Simulation summary

Ta2Pd3Se8 in Pbam, #55, nitrogen substitutional on selenium, site 4g at 0.03 0.84 0, in the growth that favours it most | r²SCAN with HSE06 band edges | formation energy (EF = Eg/2): 2.35 eV